monoclinic ZrO2, nitrogen–lanthanum complex (N_{O}–La_{Zr}), charge +1, spin 1/2, on the O site with 3 Zr at a mean 2.09 Å, about C1 symmetry, nucleus: Zr with 7 O at 2.04 to 2.31 Å, 3.15 Å from the atom with the most spin / DD-PBE0 on HSE06 geometries / quadrupole coupling eQVzz/h of ⁹¹Zr -37.2 MHz / net spin on the atom (in its Voronoi cell) 0.011 electrons
ordered Hf0.5Zr0.5O2 [Pc, #7], oxygen–tungsten complex (O_{i}–W_{Hf}), polar orthorhombic phase, Hf and Zr in alternate (001) planes, charge -1, spin 1/2, about C1 symmetry, nucleus: Zr with 7 O at 2.05 to 2.28 Å, 3.48 Å from the atom with the most spin / HSE06 (remark: not checked against measurements) / quadrupole coupling eQVzz/h of ⁹¹Zr -34.7 MHz / field-gradient asymmetry η 0.44